DFT results

With LC-ωPBE-D3(BJ)/SMD//B3LYP-D4, we obtain for the aqueous cleavage of the Si-O bond of Si(CH3)3-OSi(OH)3 (a cluster model of a silylated oxide or low-k film) by H3PO4 with H3O⁺ (3 additional explicit water molecules, 1 M preassociated etchant, direct pathway without adduct formation) (remark: this method missed its lab check) a G_rel of the reactant complex (RC) at 25 °C, with the infinitely separated reactants set to zero of 18.4 kJ mol⁻¹, a ΔGTS vs. isolated reactants (Si–O formation + Si–O scission + 2 H transfers, T = 25 °C) of 96.3 kJ mol⁻¹ and a Gibbs energy ΔG of the post-reactive complex relative to the reactants at infinite separation (25 °C) of 2.8 kJ mol⁻¹.
Calculations on cleavage along a (0001) plane doped with S at Ru sites in Ru (space group P6_3/mmc) (S coverage 3.95 atoms nm⁻² or 1 per 4 primitive 1×1 cells, no net cell charge, cleavage through a 2.13 Å interlayer gap) with r2SCAN yield a traction at a rigid opening displacement of 2.2 Å of 5.87 GPa.
Calculations on SiH3* decomposition to SiH2* + H* on the Si termination of C49-TiSi2(021) in the a < c < b cell setting with optB88-vdW//rev-vdW-DF2 (remark: the same calculation in rev-vdW-DF2 missed its lab check) yield a forward barrier Ea,fwd, referenced to the adsorbed reactant of 0.58 eV.
Calculations on SiCl2 adsorbed on α-quartz SiO2(0001) with 9.7 geminal silanols per nm² (coverage 0.70 per nm², intact) with ωB97M-V//r2SCAN+rVV10 (remark: the same calculation in r2SCAN+rVV10 missed its lab check) yield an adsorbate binding energy Eb (more negative = stronger binding) of -0.79 eV.
Calculations on Pt2Al3 (space group P-3m1) (0.2 at% Pt above stoichiometry) with PBEsol + dilute-defect thermodynamics (remark: the same calculation in r2SCAN missed its lab check on diffusion in compounds) yield an effective activation energy of Al vacancy diffusion along the c axis at 300 °C (formation + migration) of 2.18 eV and an apparent activation energy for diffusion parallel to c by the Al interstitial mechanism at 300 °C, formation and migration energies combined of 2.62 eV.
Calculations on the reaction Ru(tmm)(CO)3 → C7H5O3Ru* + H* (by C-H scission; Ru(tmm)(CO)3 = tricarbonyl(trimethylenemethane)ruthenium) at a full inhibitor layer of acetylacetone (enol) (bound by Hacac → C5H7O2* + ½ H2; 3.3 per nm²) on bare molybdenum(110) (1.54 nm² supercell, gas pressure 10 Pa) with transition-state theory on optB88-vdW//r2SCAN+rVV10 (remark: not checked against measurements; assumes that the H is carried off; with estimated vibrations) yield a log10(net TOF / s⁻¹) at 150 °C, without competing reactions of -30.7, a log10(net TOF / s⁻¹) at 250 °C, without competing reactions of -25.5 and a log10(net TOF / s⁻¹) at 350 °C, without competing reactions of -21.8.
With ωB97X-D3(BJ), we obtain for gaseous Si(nPr)Cl3⁻ (doublet, anion of: trichloro(propyl)silane) a ∠(Cl–Si–Cl)_max of 157 °.
Calculations on rock salt ScSb (space group Fm-3m) (r²SCAN geometry) with r2SCAN with spin–orbit coupling (remark: without dispersion, so weakly bound layers or chains may lie too far apart) yield a Fermi velocity averaged over the Fermi surface of 6.80 ×10⁵ m/s.